Computed values

Within PBEsol, As3Ga3Y10 (space group P-62m) is found to have a formation energy per atom of -0.88 eV per atom. Within HISS, a neutral antimony vacancy (Vac_Sb) (site 1 of 2) in Sb2Se4V (space group C2/m) (28-atom cell) (remark: doubtful) is found to have a computed largest gap near EF of 0.672 eV. A sheet of TaSnPtS6 (space group Cm) (2 layers) was studied in HSEsol, where its average DOS within approximately ±0.2 eV of the Fermi level equals 0.292 states/eV per atom. Within HSE06, a (100)-oriented film of Fe4Ge2Y (about 7 Å thick) (remark: doubtful) is found to have a work function Φ of 4.68 eV. Within OFR2, a neutral sulfur vacancy (V_S) (site 2 of 4) in GeS4SeSn4 (space group Cm) (30-atom cell, from the pure elements) (remark: doubtful: it includes the strain energy of another functional's geometry) is found to have a formation energy of 1.97 eV. A neutral magnesium vacancy (V_Mg) in HfMg2O4 (space group Fd-3m) (28-atom cell, from the pure elements) was studied in PET-OMat-S (machine-learned potential), where its formation energy equals 8.64 eV. Within r2SCAN+rVV10, CoGaSc2 (space group Fm-3m) (remark: not the ground state) is found to have a spin polarization near the Fermi level of 4.79 % and a largest on-site spin moment of 1.693 Bohr magnetons. Within HSE06, GaLuO3 (space group R-3c) is found to have a formation energy per atom of -2.72 eV per atom. A neutral Ca vacancy in CaCu2In (space group Pmma) (32-atom cell) was studied in r2SCAN, where its average displacement of first-nearest-neighbor atoms away from the defect site equals -0.100 Å and its largest displacement of a host atom equals 0.283 Å. A neutral F interstitial in LiYB4H16 (space group P-42m) (44-atom cell, from the pure elements) was studied in HSE06+D3(BJ) (remark: doubtful: it includes the strain energy of another functional's geometry), where its formation energy equals -0.14 eV. Rhenium on the nickel site (Re_Ni) in L12 FeNi3 (1 in 24) was studied in r2SCAN, where its lattice constant a equals 3.528 Å, its mean dopant–neighbour distance over the 12 closest atoms equals 2.526 Å and its change in average atomic volume equals 1.219 %. The (10-11) surface of Pt2NiSi4 (space group R-3m) (9.7 Å film) was studied in HSE06 (remark: doubtful: it includes the strain energy of another functional's geometry), where its surface energy equals 1.16 J/m^2. A neutral vanadium-on-manganese antisite in CrGeMnV (space group F-43m) (32-atom cell) was studied in r2SCAN (remark: doubtful), where its average DOS within approximately ±0.4 eV of the Fermi level equals 0.484 states/eV per atom, its spin polarization near the Fermi level equals -81.28 %, its net spin magnetic moment per cell equals 18 Bohr magnetons and its largest on-site spin moment equals 1.968 Bohr magnetons. Cu2Ga2STe3 (space group C2) was studied in TASK, where its conduction-band effective mass equals 0.14 m0. Within optPBE-vdW, Ba2Bi2O2Te3 (space group C2/m) (remark: doubtful) is found to have a conduction-band effective mass of 0.27 m0. Within PET-OMAD-S (machine-learned potential), Ag4Au8LaY (space group P4/mmm) is found to have an average volume per atom of 19.1 A^3/atom.